Simulation summary

## MnCo2Sn3 [Cmmm, orthorhombic], (001) slab
RPBE results
E_ads(H) from RPBE: -0.55 eV
RPBE-calculated adsorption energy E_ads for OH: -0.06 eV
ΔE(*H) − ΔE(*OH) (GGA-RPBE): -0.49 eV

## MnCu4Sn [F-43m, cubic], (111) slab, slab: large
RPBE results
E_ads(H) from RPBE: -0.58 eV
RPBE-calculated adsorption energy E_ads for CH3: 0.63 eV
ΔE(*H) − ΔE(*CH3) (GGA-RPBE): -1.21 eV

## Sc5ZrGe3Se3 [Cm]
RPBE results
E_ads(H) from RPBE: 0.25 eV

## Ti3Cu2CdGa6 [P4/mmm, tetragonal], slab: large
RPBE results
E_ads(H) from RPBE: -0.38 eV

## Sc2PS [R-3m, rhombohedral], (10-14) slab, slab: large
RPBE results
E_ads(H) from RPBE: 0.53 eV
RPBE-calculated adsorption energy E_ads for CO: -0.42 eV
ΔE(*H) − ΔE(*CO) (GGA-RPBE): 0.96 eV

## KMo6S12 [P-1, triclinic], (001) slab, slab: large
RPBE results
E_ads(H) from RPBE: -0.05 eV
RPBE-calculated adsorption energy E_ads for OH: 1.12 eV
ΔE(*H) − ΔE(*OH) (GGA-RPBE): -1.17 eV

## Co2SbAs [P-6m2], (10-11) surface
RPBE results
E_ads(H) from RPBE: 0.05 eV

## CsNiPd14BS2 [P1, triclinic], (001) slab
RPBE results
E_ads(H) from RPBE: -0.07 eV

## Ni12In6TaTe12 [P2_1/m, monoclinic], (010) slab
RPBE results
remark: relaxed again to a volume 8% larger than its try's
E_ads(H) from RPBE: -0.65 eV

## Hf3PdSb7 [Pnma, orthorhombic], (001) slab
RPBE results
E_ads(H) from RPBE: -0.33 eV
E_ads(N) from RPBE: -0.58 eV
RPBE adsorption energy of H relative to that of N: 0.25 eV

## HfGeSi [Cmcm], (021) surface
RPBE results
E_ads(H) from RPBE: 0.10 eV

## Ni7H8 [Fm-3m, cubic], (100) slab
RPBE results
E_ads(H) from RPBE: 0.22 eV

## TiNbO4 [Pc], (11-1) surface, slab: large
RPBE results
E_ads(H) from RPBE: 0.03 eV

## W3TcAs8 [C2/m, monoclinic], (001) slab
RPBE results
E_ads(H) from RPBE: 0.21 eV
RPBE-calculated adsorption energy E_ads for OH: 0.68 eV
ΔE(*H) − ΔE(*OH) (GGA-RPBE): -0.46 eV

## FeAl2B2 [P4/mbm, tetragonal], (201) slab
RPBE results
E_ads(H) from RPBE: -0.25 eV
RPBE-calculated adsorption energy E_ads for OH: -0.59 eV
ΔE(*H) − ΔE(*OH) (GGA-RPBE): 0.33 eV

## V4CrRu6Te [I4/mmm, tetragonal], (001) slab, slab: large
RPBE results
E_ads(H) from RPBE: 0.11 eV
RPBE-calculated adsorption energy E_ads for OOH: 4.56 eV
ΔE(*H) − ΔE(*OOH) (GGA-RPBE): -4.44 eV